First-principles data

| Formula | Symmetry | Method | Remark | E_mix (ref. FeSc2Si2 and FeSc2Ge2, both Immm) [meV atom⁻¹] |
|---|---|---|---|---|
| Sc4Fe2Si3Ge | Cm | HSE06 hybrid DFT | doubtful: it includes the strain energy of another functional's geometry | 60.68 |